{"compound": "cubic PmPd7H2", "space_group": "Fm-3m, cubic", "method": "r²SCAN", "volume [Å³ per atom]": 13.5}
{"compound": "tetragonal Rh2VO6", "space_group": "P42/mnm, tetragonal", "method": "r²SCAN", "bulk modulus [GPa]": 259}
{"compound": "Hf2AlN MAX phase", "space_group": "P63/mmc, hexagonal", "system": "spin-orbit: if heavy", "method": "the Boltzmann equation for a metal (on r2SCAN's electron-phonon coupling, with PBEsol's spin-orbit correction)", "phonon-limited resistivity at 300 K [μΩ cm]": 20.13, "phonon-limited resistivity at 300 K along the best direction in r2SCAN, with any correction for spin-orbit coupling [μΩ cm]": 17.81, "ratio of the highest to the lowest resistivity by direction in r2SCAN, with any correction for spin-orbit coupling": 1.53, "mean free path of electrons at 300 K in r2SCAN, with any correction for spin-orbit coupling [nm]": 8.3, "Drude lifetime of the electrons at 300 K in r2SCAN, with any correction for spin-orbit coupling [fs]": 13.4, "resistivity at 300 K of a square wire 8 nm wide in r2SCAN, with any correction for spin-orbit coupling [μΩ cm]": 32.0}
{"compound": "monoclinic CsMnGaF7", "space_group": "C2, monoclinic", "method": "r2SCAN+U", "calculated least direct gap [eV]": 1.97}
{"compound": "hexagonal TlGaO3", "space_group": "P63/mmc, hexagonal", "method": "G0W0 with spin-orbit coupling", "calculated band gap [eV]": 1.70}
{"compound": "rhombohedral LiSr6Al6SbO18", "space_group": "R-3, rhombohedral", "system": "carriers: electrons", "method": "HSE06 with spin-orbit coupling where it matters", "electron effective mass [electron masses]": 0.48}
{"compound": "trigonal TeSe3", "space_group": "P3121, trigonal", "method": "r²SCAN", "volume [Å³ per atom]": 30.6}
{"compound": "hexagonal Re5Os8Cu", "space_group": "P-6m2, hexagonal", "method": "r²SCAN", "calculated band gap [eV]": 0.00}
{"compound": "monoclinic Ti8C4Bi", "space_group": "C2/m, monoclinic", "method": "r²SCAN", "shear modulus [GPa]": 78, "Young's modulus [GPa]": 200}
{"compound": "Li2CaMgP2", "space_group": "P3m1", "method": "at 0 K, r2SCAN", "largest clamped Pockels coefficient r [pm/V]": 1.71, "largest clamped n³r [pm/V]": 34.1, "largest clamped n³r over the permittivity along the field [pm/V]": 1.83}
{"compound": "monoclinic In3GaPa12N24", "space_group": "Cm, monoclinic", "method": "r²SCAN", "bulk modulus [GPa]": 187}
{"compound": "tetragonal Sr2ZnTaO6", "space_group": "I4/m, tetragonal", "method": "r2SCAN+rVV10", "largest atomic moment [μB]": 0.15, "magnetisation [T]": 0.09, "size of the spin polarisation at Fermi level [%]": 85, "lead of parallel spins over the best other order [meV per magnetic atom]": 18.5}